Crystal, Symmetry, Method, Electronic band gap at the HSE06 level [eV], measured
LaCrO3, Pnma, HSE06, 4.40, "optical gap 3.4 eV (orthorhombic, optical measurement)"